{"formula": "AgCoAl", "sg": "I4mm", "case": "(110) surface, 10.2 Å film", "xc": "DFT-PBEsol", "work function [eV]": 4.69}
{"formula": "HfSn2S5Se", "case": "P substituting for S (site 3 of 5) in a sheet, 20% P", "xc": "DFT (LDA)", "remark": "doubtful", "work function [eV]": 6.23}